Relaxed structures from a DFT study of these cases:
- an O vacancy with added H near the interface of amorphous SiO2 on amorphous InGaZnO4
- an O vacancy near the interface of amorphous SiO2 on amorphous InGaZnO4

They can include metastable forms and reference structures, such as a clean host or a free molecule. Learned potentials proposed many of the starting structures, and made any amorphous part.

A periodic cell (Ga20HIn20O149Si35Zn20, charge +3), relaxed in r2SCAN:
245
Lattice="11 0 0 0 11 0 0 0 26.3236" pbc="T T T"
O 6.809 4.605 0.099
Si 9.017 9.966 0.066
O 6.634 1.904 0.4
O 1.616 7.372 0.42
O 4.561 3.741 0.503
O 9.505 0.348 0.65
Zn 8.777 2.057 0.559
Ga 6.154 0.172 0.669
O 2.152 2.537 0.722
Zn 0.379 5.745 0.706
In 5.154 5.814 0.82
O 2.087 10.354 0.807
O 9.459 5.977 1.182
O 9.414 8.811 1.216
O 6.288 7.576 1.256
Ga 1.926 8.681 1.725
Zn 3.044 3.87 1.997
H 9.659 9.276 2.025
In 2.061 1.05 2.147
O 9.043 3.114 2.17
In 8.078 7.064 2.189
O 1.054 4.68 2.322
O 3.515 8.058 2.309
Zn 5.188 8.957 2.535
O 6.109 10.696 2.455
O 4.398 5.266 2.698
Ga 10.705 3.427 2.811
O 0.377 1.705 3.157
O 6.027 2.683 3.19
O 0.884 9.053 3.237
O 3.375 10.763 3.236
O 3.145 2.462 3.418
Zn 7.88 2.325 3.453
Ga 5.699 4.4 3.738
O 8.404 8.532 3.662
O 7.194 5.582 3.759
Zn 3.934 6.903 3.81
In 5.016 1.006 3.965
Zn 7.463 10.199 3.952
O 8.592 0.753 4.347
O 5.425 8.069 4.349
Ga 2.165 9.921 4.331
Zn 1.034 5.298 4.39
O 10.421 4.229 4.511
In 10.171 8.178 4.715
In 10.635 0.704 4.84
O 2.633 6.126 4.941
Ga 2.65 2.195 5.2
Zn 6.979 7.321 5.185
In 8.548 4.806 5.332
O 6.161 10.772 5.269
O 1.774 0.524 5.379
O 4.928 4.55 5.427
O 7.363 3.113 5.575
O 2.908 8.938 5.631
O 8.792 6.848 5.723
O 10.828 9.808 5.708
O 4.322 1.795 5.857
O 0.35 6.861 5.882
O 1.882 3.681 5.996
Zn 5.068 9.242 6.021
Ga 3.341 4.938 6.356
Ga 2.064 7.469 6.424
In 7.968 1.231 6.473
O 10.156 1.808 6.496
Ga 5.766 3.508 6.747
Zn 10.986 3.544 6.67
O 6.339 7.923 7.05
O 9.508 4.734 7.271
In 2.104 10.423 7.348
O 3.196 6.403 7.444
Ga 10.116 6.556 7.399
O 8.368 10.413 7.356
O 6.173 1.822 7.628
Zn 10.228 9.699 7.623
O 4.284 10.138 7.626
Ga 4.536 0.968 7.67
O 6.65 4.912 7.676
O 4.006 3.85 7.862
O 2.747 1.319 8.049
O 1.535 8.514 7.955
Ga 7.639 8.846 7.986
O 9.33 8.037 8.174
O 8.506 2.213 8.531
Zn 5.684 6.636 8.45
O 0.408 10.918 8.534
Zn 10.337 1.526 8.583
Ga 2.465 3.017 8.605
O 0.485 6.062 8.629
O 0.599 3.24 8.729
Ga 7.985 4.039 8.671
In 2.302 7.024 9.365
Ga 6.777 1.524 9.498
O 4.351 7.708 9.531
O 4.998 0.767 9.696
Ga 10.805 4.711 9.664
O 6.938 9.189 9.653
O 8.976 4.999 9.907
In 4.827 9.659 9.867
O 6.635 3.35 9.959
Zn 4.887 4.178 9.967
Zn 0.907 9.796 10.194
O 3.19 3.055 10.321
O 6.261 6.135 10.433
O 3.489 5.595 10.562
O 2.848 10.186 10.799
O 7.607 0.754 10.926
O 10.271 10.546 10.873
O 1.349 8.059 11.014
In 3.18 1.174 11.147
In 8.363 9.748 11.082
Ga 7.928 5.899 11.233
O 0.544 5.046 11.311
O 9.746 2.615 11.424
Ga 4.763 6.79 11.355
Zn 2.366 4.34 11.565
O 8.934 7.377 11.674
In 7.716 2.664 11.93
Ga 10.577 1.04 11.961
O 1.288 1.731 12.014
O 4.793 8.586 12.043
In 0.132 6.989 12.348
O 5.642 2.552 12.355
Zn 10.532 3.943 12.624
O 7.588 4.691 12.585
In 2.716 8.996 12.795
O 7.603 9.542 12.988
O 4.555 5.791 13.077
O 3.574 1.158 13.196
O 2.186 6.942 13.358
O 9.893 0.128 13.461
O 2.439 4.254 13.486
Si 5.101 1.599 13.596
O 10.214 5.59 13.642
Zn 8.504 7.905 13.61
Ga 5.757 9.251 13.592
O 5.919 0.196 13.673
O 10.401 8.463 13.675
O 1.344 10.237 13.718
In 5.95 4.304 13.937
Si 3.108 5.707 13.918
Zn 7.879 0.231 14.026
In 1.887 2.161 14.081
O 8.192 2.162 14.061
O 10.821 2.749 14.123
Si 10.823 9.951 14.156
O 6.573 7.739 14.385
O 4.055 9.249 14.528
O 5.127 2.615 14.821
Si 9.455 2.625 15.008
Si 9.749 5.54 15.2
O 8.627 6.728 15.403
O 9.09 4.11 15.546
O 3.416 5.73 15.498
O 6.364 5.328 15.597
Si 6.966 6.78 15.649
O 10.372 10.073 15.721
O 2.023 2.11 16.057
O 0.032 5.789 16.124
Si 4.018 9.75 16.1
O 9.733 1.608 16.226
O 5.37 10.626 16.241
O 7.883 10.849 16.375
O 2.716 10.605 16.485
Si 9.501 0.064 16.655
Si 3.565 5.177 17.032
O 6.613 7.495 17.045
O 4.354 3.792 17.067
O 4.174 8.531 17.132
Si 6.491 0.234 17.21
Si 2.427 1.061 17.19
O 6.289 1.828 17.35
O 2.06 5.016 17.628
Si 0.544 5.576 17.635
Si 4.95 2.575 17.922
Si 5.226 7.564 17.892
O 3.771 1.466 18.021
O 4.433 6.169 17.978
O 9.864 10.795 18.189
O 1.234 0.932 18.277
O 0.521 7.047 18.317
O 10.537 4.585 18.442
O 6.454 10.564 18.68
Si 10.858 0.735 19.079
O 9.996 2.098 19.274
O 5.711 8.127 19.341
O 5.403 3.134 19.383
O 2.568 8.164 19.624
Si 10.304 3.612 19.712
Si 1.136 7.41 19.751
Si 5.853 9.664 19.881
O 3.145 4.015 20.344
O 4.333 10.019 20.348
O 0.17 0.046 20.501
O 0.659 3.497 20.57
Si 4.724 3.892 20.617
O 1.365 6.035 20.567
O 0.146 8.396 20.569
O 9.143 4.195 20.718
O 5.252 5.417 20.827
Si 3.305 8.89 20.878
Si 1.78 4.543 20.99
O 6.749 9.863 21.207
Si 0.565 9.749 21.366
O 2.149 9.65 21.727
O 4.022 7.71 21.761
O 4.98 3.067 21.991
Si 4.971 6.435 22.046
Si 8.828 3.995 22.285
O 7.569 3.026 22.503
O 6.427 6.949 22.501
O 1.891 4.556 22.599
Si 6.693 10.396 22.748
O 10.784 9.819 22.774
O 6.057 0.879 22.895
O 8.862 8.006 22.89
Si 6.117 2.478 22.962
O 10.159 3.473 23.049
O 8.493 5.389 23.125
O 8.256 10.559 23.201
O 4.307 5.547 23.271
Si 7.808 6.864 23.277
Si 9.39 9.445 23.442
O 5.894 9.39 23.709
Si 2.858 5.011 23.773
O 5.808 2.986 24.49
O 2.195 6.327 24.497
Si 10.495 3.452 24.625
O 2.898 3.707 24.767
O 0.644 2.357 24.909
O 7.524 6.944 24.907
O 2.718 9.072 24.997
O 9.644 9.348 25.05
O 2.856 0.912 25.123
O 10.813 4.929 25.304
Si 2.182 2.396 25.414
O 9.055 3.156 25.361
Si 2.69 7.5 25.463
In 6.032 8.447 25.47
In 8.653 5.273 25.705
O 4.268 7.186 25.833
Si 3.091 10.452 25.795
Si 5.916 3.248 26.072
O 7.364 9.972 26.258
O 4.655 10.307 26.293

A periodic cell (Ga20HIn20O149Si35Zn20, charge +3), relaxed in r2SCAN:
245
Lattice="11 0 0 0 11 0 0 0 26.3236" pbc="T T T"
O 4.648 10.291 0.013
O 6.823 4.572 0.068
Si 9.018 9.963 0.07
O 6.645 1.88 0.398
O 4.577 3.716 0.513
O 1.619 7.372 0.457
O 9.495 0.351 0.641
Zn 8.783 2.067 0.596
Ga 6.167 0.156 0.696
O 2.137 2.593 0.737
Zn 0.345 5.717 0.721
In 5.193 5.77 0.772
O 2.057 10.396 0.828
O 9.424 6 1.147
O 9.428 8.819 1.227
O 6.241 7.579 1.289
Ga 1.758 8.729 1.698
Zn 3.002 3.932 2.029
H 9.6 9.287 2.055
In 2.074 1.123 2.186
O 9.027 3.14 2.191
In 8.059 7.06 2.204
O 1.018 4.714 2.337
Zn 5.173 8.946 2.548
O 6.152 10.669 2.468
O 4.394 5.323 2.665
O 3.282 8.348 2.672
Ga 10.69 3.434 2.841
O 0.352 1.715 3.146
O 6.046 2.71 3.165
O 0.793 9.163 3.244
O 3.477 10.911 3.186
Zn 7.905 2.336 3.51
O 3.11 2.566 3.453
Ga 5.687 4.418 3.719
O 8.418 8.524 3.666
O 7.192 5.589 3.757
Zn 3.947 6.891 3.842
In 5.085 1.042 3.988
Zn 7.495 10.202 3.952
Ga 2.415 9.745 4.118
O 5.435 8.058 4.341
O 8.636 0.738 4.357
Zn 1.002 5.318 4.428
O 10.41 4.231 4.538
In 10.187 8.211 4.739
In 10.707 0.641 4.829
O 2.635 6.094 4.945
Ga 2.66 2.167 5.222
Zn 6.994 7.328 5.189
O 1.84 0.465 5.287
O 6.186 10.756 5.274
O 4.943 4.56 5.414
In 8.525 4.81 5.364
O 7.383 3.077 5.552
O 2.928 8.918 5.621
O 8.803 6.852 5.731
O 10.775 9.806 5.813
O 4.369 1.835 5.857
O 0.362 6.86 5.877
Zn 5.09 9.239 6.04
O 1.898 3.648 6.055
Ga 3.351 4.915 6.358
Ga 2.082 7.454 6.431
In 8.023 1.21 6.484
O 10.203 1.768 6.485
Ga 5.757 3.459 6.721
Zn 10.981 3.524 6.662
O 6.338 7.905 7.049
In 2.066 10.412 7.24
O 9.519 4.729 7.274
O 3.225 6.386 7.442
Ga 10.119 6.555 7.4
O 8.336 10.417 7.449
O 6.193 1.782 7.619
O 6.665 4.877 7.632
O 4.27 10.123 7.617
Ga 4.538 0.945 7.676
Zn 10.196 9.703 7.705
O 4.034 3.834 7.866
O 1.563 8.506 7.946
O 2.736 1.313 7.964
Ga 7.624 8.819 8.015
O 9.316 8.014 8.202
Zn 5.656 6.603 8.43
O 8.53 2.207 8.518
O 0.439 10.911 8.543
Zn 10.365 1.521 8.584
Ga 2.461 2.995 8.568
O 0.49 6.055 8.623
O 0.598 3.229 8.732
Ga 7.982 4.022 8.663
In 2.3 7.016 9.364
Ga 6.783 1.5 9.476
O 4.346 7.691 9.532
O 4.986 0.758 9.683
Ga 10.803 4.702 9.654
O 6.914 9.146 9.68
O 6.634 3.327 9.942
Zn 4.877 4.152 9.943
O 8.972 4.985 9.9
In 4.808 9.647 9.861
Zn 0.927 9.795 10.184
O 3.173 3.032 10.295
O 6.251 6.103 10.413
O 3.482 5.575 10.555
O 2.855 10.178 10.819
O 7.6 0.735 10.911
O 10.269 10.524 10.867
O 1.345 8.051 11.011
In 8.359 9.729 11.079
In 3.18 1.168 11.156
Ga 7.919 5.885 11.219
O 0.534 5.035 11.306
Ga 4.759 6.77 11.344
O 9.735 2.596 11.421
Zn 2.354 4.318 11.547
O 8.923 7.361 11.671
In 7.703 2.647 11.915
Ga 10.57 1.022 11.952
O 1.28 1.715 12.014
O 4.787 8.562 12.045
O 5.629 2.534 12.345
In 0.126 6.978 12.343
Zn 10.517 3.932 12.616
O 7.581 4.675 12.573
In 2.711 8.98 12.794
O 7.597 9.53 12.986
O 4.55 5.774 13.071
O 3.566 1.154 13.206
O 2.179 6.925 13.353
O 9.889 0.115 13.457
O 2.434 4.237 13.471
Si 5.097 1.589 13.596
O 10.206 5.579 13.64
Zn 8.495 7.891 13.606
Ga 5.75 9.236 13.585
O 5.911 0.182 13.669
O 10.392 8.449 13.674
O 1.338 10.219 13.723
In 5.95 4.295 13.93
Si 3.101 5.689 13.907
Zn 7.872 0.219 14.014
O 8.183 2.15 14.051
In 1.873 2.153 14.079
O 10.811 2.744 14.12
Si 10.816 9.937 14.155
O 6.566 7.729 14.386
O 4.049 9.243 14.527
O 5.14 2.605 14.819
Si 9.443 2.615 14.999
Si 9.738 5.528 15.197
O 8.618 6.716 15.404
O 9.075 4.098 15.54
O 3.402 5.71 15.489
O 6.353 5.319 15.595
Si 6.957 6.77 15.648
O 10.361 10.063 15.72
O 2.018 2.105 16.056
O 0.018 5.773 16.127
Si 4.008 9.745 16.097
O 9.723 1.6 16.22
O 5.359 10.623 16.244
O 7.874 10.84 16.378
O 2.705 10.599 16.486
Si 9.492 0.056 16.652
Si 3.554 5.165 17.024
O 6.602 7.484 17.045
O 4.347 3.782 17.065
O 4.164 8.525 17.128
Si 6.483 0.226 17.212
Si 2.418 1.056 17.189
O 6.283 1.819 17.36
O 2.05 5.003 17.625
Si 0.536 5.569 17.636
Si 4.941 2.567 17.922
Si 5.212 7.555 17.887
O 3.762 1.458 18.024
O 4.418 6.16 17.971
O 9.855 10.798 18.188
O 1.225 0.933 18.279
O 0.521 7.043 18.31
O 10.53 4.589 18.459
O 6.449 10.552 18.682
Si 10.848 0.737 19.078
O 9.99 2.101 19.284
O 5.692 8.116 19.339
O 5.39 3.132 19.385
O 2.562 8.17 19.622
Si 10.292 3.615 19.727
Si 1.133 7.411 19.745
Si 5.845 9.651 19.879
O 3.125 3.991 20.352
O 4.33 10.019 20.353
O 0.156 0.044 20.501
O 0.638 3.506 20.601
Si 4.705 3.884 20.617
O 1.368 6.037 20.561
O 0.139 8.392 20.564
O 9.127 4.196 20.733
O 5.216 5.415 20.828
Si 3.295 8.896 20.877
Si 1.771 4.547 20.999
O 6.744 9.836 21.208
Si 0.552 9.746 21.363
O 2.136 9.652 21.727
O 4.008 7.714 21.766
O 4.974 3.068 21.994
Si 4.959 6.441 22.043
Si 8.818 3.986 22.3
O 7.564 3.011 22.516
O 6.428 6.948 22.47
O 1.896 4.585 22.608
Si 6.678 10.377 22.745
O 10.768 9.81 22.77
O 6.046 0.863 22.87
O 8.859 7.985 22.91
Si 6.107 2.46 22.957
O 10.154 3.473 23.059
O 8.47 5.375 23.157
O 8.237 10.533 23.215
O 4.313 5.573 23.295
Si 7.785 6.858 23.282
Si 9.382 9.431 23.451
O 5.864 9.383 23.709
Si 2.86 5.035 23.784
O 5.791 2.948 24.489
O 2.198 6.353 24.515
Si 10.506 3.445 24.633
O 2.905 3.738 24.782
O 0.668 2.361 24.901
O 7.474 6.938 24.909
O 2.7 9.095 25.035
O 9.649 9.337 25.058
O 2.888 0.943 25.169
O 10.823 4.929 25.301
Si 2.195 2.425 25.435
O 9.075 3.145 25.379
Si 2.68 7.522 25.487
In 6.014 8.461 25.481
In 8.653 5.267 25.673
Si 3.087 10.474 25.836
O 4.243 7.217 25.909
Si 5.92 3.212 26.068
O 7.364 9.956 26.258

A periodic cell (Ga20HIn20O149Si35Zn20, charge +3), relaxed in r2SCAN:
245
Lattice="11 0 0 0 11 0 0 0 26.3236" pbc="T T T"
Si 9.624 10.237 0.204
O 6.912 1.85 0.309
O 1.532 7.578 0.286
O 7.967 10.006 0.406
O 4.769 3.576 0.485
Ga 6.46 0.136 0.73
O 10.17 0.673 0.699
Zn 8.96 2.184 0.657
O 2.158 2.638 0.717
Zn 0.299 5.935 0.674
O 2.156 10.458 0.708
In 5.353 5.767 0.85
O 9.364 6.371 0.876
O 6.253 7.775 1.224
O 10.269 9.081 1.189
Ga 1.146 9.014 1.536
In 8.356 7.962 1.581
In 1.329 1.109 1.884
Zn 3.603 3.313 1.981
O 8.822 3.238 2.242
O 0.531 5.136 2.474
O 6.284 10.766 2.485
O 4.33 5.247 2.607
H 1.532 6.969 2.667
Zn 5.229 9.06 2.66
O 1.943 7.831 2.861
Ga 10.403 3.725 2.978
O 0.869 10.306 3.009
O 5.816 2.675 3.143
O 3.754 10.265 3.176
O 0.258 2.113 3.323
O 3.047 2.052 3.328
Zn 7.713 2.355 3.546
O 8.293 8.531 3.564
Zn 3.641 6.824 3.738
Ga 5.564 4.383 3.8
In 4.937 0.888 3.922
O 7.007 5.461 3.997
Zn 7.472 10.217 4.047
O 5.133 7.912 4.218
Ga 2.277 9.971 4.18
O 8.574 0.767 4.327
Zn 0.698 5.511 4.466
In 10.655 0.615 4.704
O 10.154 4.327 4.738
O 2.443 6.045 4.986
Zn 6.717 7.169 5.01
In 9.752 8.187 4.991
Ga 2.603 2.152 5.153
O 6.019 10.615 5.24
O 1.817 0.472 5.341
O 4.719 4.44 5.428
O 7.224 2.936 5.54
In 8.23 4.8 5.604
O 2.746 8.901 5.581
O 10.817 9.738 5.672
O 4.302 1.781 5.858
O 8.472 6.881 5.885
O 0.153 6.871 5.954
Zn 4.897 9.143 5.984
O 1.819 3.546 6.075
Ga 3.186 4.877 6.379
Ga 1.933 7.442 6.418
In 8 1.167 6.493
O 10.167 1.673 6.456
Zn 10.849 3.478 6.546
Ga 5.591 3.307 6.686
O 6.151 7.832 6.983
O 8.314 10.185 7.037
In 1.991 10.364 7.264
O 9.437 4.686 7.368
O 3.092 6.365 7.439
O 6.625 4.745 7.523
Ga 10.054 6.491 7.542
O 6.122 1.653 7.64
Zn 10.155 9.65 7.624
O 4.167 10.039 7.622
Ga 4.459 0.851 7.667
O 3.947 3.791 7.886
Ga 7.529 8.727 7.859
O 1.442 8.463 7.967
O 2.681 1.225 8.051
O 9.243 7.994 8.238
Zn 5.566 6.567 8.394
Zn 10.335 1.499 8.544
O 8.467 2.122 8.497
O 0.336 10.85 8.524
Ga 2.377 2.93 8.558
O 0.523 3.163 8.727
Ga 7.911 3.946 8.664
O 0.43 5.983 8.699
In 2.238 6.966 9.37
Ga 6.675 1.442 9.5
O 4.281 7.643 9.529
O 6.88 9.229 9.518
O 4.903 0.696 9.72
Ga 10.739 4.594 9.69
In 4.752 9.592 9.843
O 6.552 3.285 9.913
Zn 4.782 4.083 9.905
O 8.906 4.896 9.924
Zn 0.862 9.733 10.172
O 3.091 2.984 10.293
O 6.235 6.112 10.355
O 3.455 5.525 10.548
O 2.788 10.115 10.814
O 7.565 0.71 10.902
O 10.225 10.475 10.881
O 1.296 8 11.007
In 8.307 9.681 10.995
In 3.122 1.11 11.131
Ga 7.881 5.865 11.199
O 0.497 4.983 11.32
Ga 4.734 6.728 11.318
O 9.715 2.562 11.415
Zn 2.32 4.28 11.549
O 8.891 7.342 11.639
Ga 10.534 0.977 11.949
In 7.684 2.632 11.896
O 1.243 1.662 12.019
O 4.776 8.535 12.019
O 5.623 2.515 12.332
In 0.097 6.945 12.343
Zn 10.487 3.9 12.626
O 7.543 4.659 12.552
In 2.698 8.953 12.787
O 7.573 9.518 12.919
O 4.546 5.759 13.048
O 3.557 1.125 13.175
O 2.17 6.905 13.344
O 9.88 0.092 13.481
O 2.433 4.219 13.47
Si 5.083 1.567 13.574
O 10.177 5.561 13.636
Zn 8.477 7.893 13.571
Ga 5.743 9.224 13.553
O 5.909 0.168 13.668
O 10.37 8.425 13.68
O 1.331 10.182 13.727
In 5.934 4.274 13.924
Si 3.101 5.673 13.891
Zn 7.873 0.206 13.972
O 8.182 2.147 14.044
In 1.868 2.129 14.059
O 10.811 2.734 14.124
Si 10.811 9.908 14.167
O 6.578 7.726 14.362
O 4.057 9.24 14.517
O 5.117 2.582 14.8
Si 9.44 2.611 14.998
Si 9.737 5.525 15.201
O 8.622 6.713 15.409
O 3.432 5.711 15.467
O 9.081 4.093 15.552
O 6.356 5.317 15.572
Si 6.965 6.767 15.628
O 10.394 10.05 15.741
O 2.081 2.136 16.027
O 0.032 5.783 16.111
Si 4.029 9.749 16.087
O 9.738 1.601 16.216
O 5.389 10.608 16.252
O 7.906 10.828 16.357
O 2.74 10.624 16.478
Si 9.518 0.059 16.649
O 4.405 3.794 17.043
Si 3.592 5.165 17
O 6.607 7.49 17.019
O 4.169 8.528 17.12
Si 6.526 0.222 17.196
Si 2.461 1.09 17.167
O 6.322 1.816 17.339
O 2.087 4.983 17.589
Si 0.591 5.591 17.607
Si 4.991 2.58 17.905
Si 5.228 7.565 17.872
O 3.799 1.486 18.019
O 4.437 6.167 17.961
O 1.248 0.993 18.235
O 9.875 10.854 18.197
O 0.639 7.071 18.267
O 10.584 4.646 18.464
O 6.543 10.56 18.674
Si 10.885 0.803 19.057
O 10.043 2.172 19.305
O 5.739 8.129 19.317
O 5.462 3.165 19.356
O 2.678 8.189 19.596
Si 10.367 3.685 19.742
Si 1.237 7.447 19.704
Si 5.939 9.656 19.864
O 3.21 4.064 20.3
O 4.436 10.063 20.336
O 0.235 0.111 20.468
O 0.239 8.455 20.484
O 0.72 3.569 20.607
Si 4.788 3.945 20.578
O 1.443 6.093 20.563
O 9.219 4.314 20.744
O 5.316 5.471 20.802
Si 3.397 8.938 20.845
Si 1.868 4.604 20.987
O 6.844 9.801 21.202
Si 0.654 9.801 21.293
O 2.235 9.71 21.666
O 4.112 7.776 21.758
O 5.054 3.139 21.965
Si 5.081 6.509 22.01
Si 8.904 4.111 22.308
O 6.554 7.062 22.39
O 7.649 3.132 22.502
O 2.063 4.623 22.591
O 6.166 0.918 22.712
O 10.899 9.848 22.705
Si 6.836 10.449 22.697
Si 6.206 2.509 22.886
O 10.238 3.595 23.06
O 8.961 8.118 23.119
O 8.393 10.68 23.125
O 8.543 5.501 23.198
O 4.468 5.656 23.291
Si 7.835 6.998 23.323
Si 9.536 9.606 23.471
Si 2.999 5.13 23.772
O 6.115 9.512 23.792
O 5.902 2.897 24.444
O 2.311 6.468 24.423
Si 10.64 3.524 24.623
O 0.832 2.448 24.811
O 3.05 3.859 24.813
O 7.398 7.012 24.915
O 3.001 9.156 24.996
O 9.948 9.772 25.033
O 3.095 1.045 25.168
O 10.917 5.002 25.296
Si 2.341 2.514 25.411
O 9.22 3.179 25.381
Si 2.721 7.598 25.482
In 5.877 8.463 25.463
In 8.704 5.316 25.574
Si 3.281 10.556 25.823
Si 6.107 3.158 26.007
O 4.231 7.158 26.021
O 6.903 4.584 26.308
O 4.878 10.359 26.318

A periodic cell (Ga20HIn20O149Si35Zn20, charge +3), relaxed in r2SCAN:
245
Lattice="11 0 0 0 11 0 0 0 26.3236" pbc="T T T"
O 6.863 4.532 0.025
Si 9.284 9.989 0.099
O 7.627 9.802 0.187
O 6.813 1.821 0.309
O 1.529 7.582 0.343
O 9.69 0.441 0.543
O 4.675 3.553 0.5
Ga 6.329 0.103 0.637
Zn 8.862 2.101 0.565
In 5.098 5.641 0.648
Zn 0.355 5.95 0.683
O 2.128 10.463 0.743
O 2.109 2.608 0.816
O 9.421 6.11 1.192
O 6.27 7.335 1.179
O 10.149 8.986 1.212
Ga 1.134 9.033 1.559
Zn 2.765 3.907 2.125
H 9.67 8.986 2.094
In 1.92 1.042 2.22
O 8.969 3.175 2.185
In 7.902 6.862 2.323
O 0.915 4.887 2.354
O 6.213 10.833 2.429
O 4.134 5.295 2.553
Ga 10.578 3.622 2.866
O 1.964 8.165 3.017
O 0.73 10.4 3.016
O 5.967 2.739 3.148
Zn 5.062 9.381 3.073
O 3.531 10.656 3.206
O 8.602 8.642 3.295
O 0.463 2.105 3.355
O 3.152 2.426 3.471
Zn 7.823 2.39 3.49
Zn 3.398 6.92 3.484
Ga 5.438 4.414 3.617
O 6.974 5.51 3.72
Zn 7.526 10.221 3.836
In 4.983 1.085 3.925
O 4.989 7.839 4.144
Ga 2.141 9.764 4.121
O 8.568 0.766 4.339
Zn 0.742 5.649 4.295
In 10.697 0.621 4.626
O 10.229 4.443 4.552
O 2.447 6.078 4.972
O 5.908 10.426 4.964
In 9.672 8.279 5.068
Zn 6.386 7.057 5.161
Ga 2.621 2.16 5.251
O 1.835 0.496 5.352
O 4.871 4.613 5.378
O 7.323 3.033 5.535
In 8.312 4.863 5.456
O 8.265 6.922 5.563
O 2.779 8.956 5.647
O 10.851 9.77 5.678
O 4.388 1.866 5.882
O 0.129 6.915 5.926
Zn 4.835 9.181 6.041
O 1.913 3.571 6.248
Ga 3.282 4.961 6.322
O 10.245 1.759 6.378
Zn 10.903 3.571 6.442
Ga 1.932 7.469 6.409
In 8.124 1.262 6.481
Ga 5.673 3.391 6.651
O 6.114 7.868 7.014
O 8.318 10.236 6.989
O 9.496 4.771 7.242
In 2.029 10.415 7.241
O 3.106 6.41 7.423
O 6.686 4.837 7.51
O 6.22 1.679 7.6
Ga 10.199 6.493 7.58
Zn 10.184 9.707 7.612
Ga 4.522 0.926 7.706
O 4.215 10.111 7.658
O 4.07 3.864 7.843
Ga 7.527 8.789 7.822
O 2.732 1.289 8.032
O 9.247 7.995 8.016
O 1.447 8.497 7.975
Ga 2.419 3.03 8.434
Zn 5.635 6.573 8.45
Zn 10.43 1.577 8.49
O 8.559 2.203 8.466
O 0.37 10.9 8.497
Ga 7.969 4.013 8.618
O 0.563 3.209 8.73
O 0.501 5.996 8.761
In 2.306 7.019 9.371
Ga 6.756 1.497 9.466
O 4.338 7.688 9.529
O 6.942 9.258 9.505
O 4.975 0.76 9.702
Ga 10.795 4.585 9.743
O 6.62 3.336 9.876
Zn 4.829 4.103 9.874
O 8.968 4.977 9.859
In 4.803 9.641 9.851
O 3.116 3.046 10.209
Zn 0.916 9.769 10.151
O 6.289 6.157 10.37
O 3.514 5.564 10.541
O 2.837 10.171 10.779
O 7.639 0.753 10.865
O 10.276 10.508 10.852
O 1.358 8.045 11.017
In 8.357 9.72 11.006
In 3.135 1.178 11.068
Ga 7.941 5.896 11.188
Ga 4.78 6.76 11.332
O 9.768 2.631 11.397
O 0.549 5.012 11.354
Zn 2.382 4.304 11.53
O 8.944 7.377 11.623
Ga 10.572 1.023 11.913
In 7.737 2.663 11.888
O 1.277 1.717 11.996
O 4.814 8.575 12.011
O 5.676 2.539 12.297
In 0.157 6.972 12.353
O 7.595 4.689 12.534
Zn 10.55 3.93 12.665
In 2.732 8.991 12.775
O 7.608 9.546 12.918
O 3.593 1.159 13.113
O 4.585 5.786 13.05
O 2.212 6.928 13.344
O 9.904 0.129 13.433
Si 5.115 1.594 13.533
O 2.474 4.234 13.453
O 10.216 5.597 13.65
Zn 8.519 7.915 13.57
Ga 5.776 9.248 13.559
O 5.935 0.193 13.656
O 10.409 8.465 13.651
O 1.36 10.234 13.697
In 5.978 4.298 13.911
Si 3.135 5.688 13.891
Zn 7.896 0.231 13.984
O 8.214 2.168 14.03
In 1.912 2.131 14.053
O 10.846 2.738 14.137
Si 10.838 9.953 14.131
O 6.62 7.751 14.357
O 4.084 9.244 14.506
O 5.131 2.611 14.758
Si 9.466 2.622 15.002
Si 9.765 5.543 15.213
O 8.654 6.738 15.413
O 9.1 4.108 15.537
O 3.453 5.708 15.468
O 6.392 5.337 15.559
Si 6.994 6.789 15.629
O 10.401 10.08 15.697
O 2.07 2.101 16.026
O 0.052 5.774 16.136
Si 4.049 9.73 16.086
O 9.733 1.605 16.219
O 5.413 10.581 16.255
O 7.914 10.822 16.367
O 2.756 10.602 16.458
Si 9.527 0.056 16.643
O 4.414 3.774 17.023
Si 3.61 5.152 17.002
O 6.621 7.502 17.018
O 4.173 8.501 17.11
Si 6.532 0.202 17.219
Si 2.468 1.057 17.166
O 6.323 1.798 17.339
O 2.107 4.972 17.594
Si 0.599 5.552 17.636
Si 4.993 2.568 17.904
Si 5.24 7.553 17.877
O 3.807 1.466 18.006
O 4.467 6.145 17.956
O 1.273 0.923 18.247
O 9.902 10.792 18.174
O 0.611 7.02 18.319
O 10.602 4.57 18.461
O 6.528 10.548 18.7
Si 10.906 0.723 19.063
O 10.063 2.09 19.278
O 5.739 8.114 19.321
O 5.448 3.157 19.351
O 2.648 8.155 19.622
Si 10.366 3.6 19.734
Si 1.223 7.388 19.755
Si 5.918 9.636 19.894
O 4.403 10.026 20.342
O 3.19 3.954 20.369
O 0.221 0.023 20.475
O 0.705 3.499 20.619
Si 4.776 3.881 20.612
O 1.463 6.019 20.578
O 0.225 8.372 20.562
O 9.191 4.172 20.722
O 5.254 5.419 20.842
Si 3.373 8.9 20.872
Si 1.848 4.526 21.029
O 6.798 9.769 21.245
Si 0.631 9.737 21.348
O 2.215 9.667 21.705
O 4.086 7.736 21.775
O 5.092 3.04 21.958
Si 5.026 6.454 22.058
Si 8.894 3.979 22.296
O 6.499 6.971 22.449
O 7.678 2.952 22.518
O 1.993 4.57 22.639
O 6.125 0.815 22.849
O 10.862 9.805 22.757
Si 6.781 10.337 22.78
Si 6.208 2.414 22.929
O 8.947 7.985 22.91
O 10.248 3.529 23.065
O 8.51 5.373 23.095
O 8.348 10.537 23.208
O 4.381 5.607 23.326
Si 7.86 6.858 23.257
Si 9.483 9.424 23.448
Si 2.902 5.13 23.817
O 6.057 9.363 23.834
O 5.859 2.9 24.447
O 2.226 6.491 24.436
Si 10.598 3.536 24.641
O 0.777 2.467 24.909
O 2.938 3.912 24.92
O 7.56 6.917 24.879
O 2.815 9.206 24.958
O 9.795 9.341 25.049
O 3.034 1.07 25.213
O 10.861 5.034 25.311
O 9.172 3.211 25.383
Si 2.285 2.523 25.507
Si 2.673 7.65 25.459
In 6.12 8.384 25.595
In 8.687 5.302 25.719
Si 3.209 10.551 25.809
Si 6.022 3.139 26.025
O 4.195 7.245 25.953
O 4.775 10.318 26.301
